Computed values

DFT-LDA predicts that the Au<sub>2</sub>AgSn(11-20) surface (space group P-6m2, hexagonal) (film 4.2 angstroms in thickness) has a surface formation energy of 0.9 J/m².